DFT results

Pd2Zn (space group Cmcm) (at 8 GPa) was studied in PBEsol, where its mean atomic volume equals 14 Å^3/atom.
Within r2SCAN, Mg3CTe (space group Pm-3m) (+2.4% biaxial strain in the (001) plane) is found to have a mean atomic volume of 18 Å^3/atom.
Within GW (G0W0 from PBE), ZnTe (space group P6422) is found to have a calculated energy band gap of 0.7 eV. As measured, ZnTe (F-43m) has a band gap of 2.26 eV (bulk).
GaAlN₂ (space group P3m1, trigonal) was studied in PBE, where its mean atomic volume equals 11 Å^3/atom.
Within PET-MAD-S 1.6+D3(BJ) (machine-learned potential), ScAlN2 (space group I-42d) is found to have a formation energy from the elements of -1.7 eV/atom.
Ti₂SiGe (space group Pmma, orthorhombic) was studied in PBEsol, where its lowest zone-centre optic mode frequency (negative when imaginary) equals 86.87 cm^-1.
LaBi₃O₈ (space group Cm, monoclinic) (+4.5% (100) biaxial strain) was studied in vdW-DF2, where its calculated minimum vertical band gap equals 1.046 eV.
TaVCSn (space group Pmm2, orthorhombic) (at p = 10 GPa) was studied in PBE, where its mean atomic volume equals 16 Å^3/atom.
HfC (space group P6₃/mmc, hexagonal) was studied in PBE, where its mean atomic volume equals 15 Å^3/atom.
GeSi₁₁ (space group C2, monoclinic) was studied in PBEsol, where its directionally averaged hole effective mass (harmonic mean) equals 0.198 mₑ.
B₆P (space group R-3m, rhombohedral) (-2% (10-10) biaxial strain) was studied in PBEsol, where its lowest zone-centre optic mode frequency (negative when imaginary) equals 323.5 cm^-1, its average high-frequency dielectric constant equals 7.630 and its static refractive index n(0) averaged over directions equals 2.762. Measurements on unstrained B6P (R-3m) find a refractive index of 2.8 (at 589 nm, in the basal plane, 300 K).
Within PBEsol, GeSi₃ (space group R-3m, rhombohedral) is found to have a calculated energy band gap of 0.0 eV.
alpha-MgCl2 (space group R-3m) was studied in PBE, where its CBM effective mass equals 0.38 mₑ.
Within PET-OMat-S (machine-learned potential), Co2PdNi (space group Pmmm) is found to have a mean atomic volume of 12 Å^3/atom.
Within GFN1-xTB (tight binding), Si₄C₃Ge (space group P3m1, trigonal) is found to have a mean density of states in a window of roughly ±0.2 eV centred on E_F of 0.207 states/eV per atom.
La₂NiSnO₆ (space group Fm-3m, cubic) (at p = 10 GPa) was studied in HSE06, where its maximum spin magnetic moment on a single atom equals 1.676 Bohr magnetons.